DFT results

compound	case	theory	remark	orders of magnitude by which uptake on Ru(0001) is faster than on HfO2 at 150 °C	orders of magnitude by which uptake on Ru(0001) is faster than on HfO2 at 250 °C	orders of magnitude by which uptake on Ru(0001) is faster than on HfO2 at 350 °C
bare Ru(0001) versus amorphous HfO2 with 6.7 OH per nm²	initial uptake of HfCl4 after the inhibitor bis(dimethylamino)dimethylsilane (100 Pa; a layer with a one-molecule gap in each cell wherever it stays), precursor at 10 Pa	transition-state theory on optB88-vdW//r²SCAN+rVV10 (no better than guessing on published processes)	r2SCAN+rVV10 missed its lab check on sticking probabilities; first steps on ideal surfaces, not a film's selectivity; one patch of a glass that a learned potential made; this approach missed its lab check on selectivity; uptake on HfO2 may be too high; uptake on Ru(0001) may be too high	0.0	0.0	0.0